Calculated properties

Hf substituting for Y in Y2Pd6P3 [P31m] (1 in 6) was studied in r²SCAN, where its substitution energy equals 1.88 eV.
Sn3TiTe8 [R-3m] was studied in r²SCAN+D3(BJ), where its formation energy equals -0.28 eV/atom.